Computed values

Q: What does ωB97X give for chalcopyrite zinc tin nitride (under 7.5 GPa)?
A: The calculated smallest direct gap is 6.143 eV.

Q: What does vdW-DF-cx give for the Nb-Mo-Cu compound Nb₃Mo₄Cu [I4/mmm, no. 139] (remark: doubtful: it includes the strain energy of another functional's geometry)?
A: The formation energy is 0.13 eV/atom.